Computed values

Formula	Symmetry	Case	Functional	Result
F4 Mo1 N2 Si1	Amm2	-	PET-MAD-S 1.6+D3(BJ) (machine-learned potential)	lowest optical phonon at the zone centre (negative if imaginary) 56.33 cm⁻¹
W3Ni2Al4	C222	-	EAM (force field)	volume 16.0 Å³/atom
vanadium cobalt germanide (VCo₂Ge)	Fm-3m	-	DFT (PBEsol)	volume 11.5 Å³/atom
CaPd2Si2	I4/mmm	at 6 GPa	BLYP	density of states within about 0.2 eV of the Fermi level 0.518 states/eV per atom